When the gas-phase dissociation SnMe3(OAc) → SnMe3 + OAc is calculated with r2SCAN-D4//ωB97X-D3(BJ) (remark: not checked against measurements), the D_0 is 3.77 eV.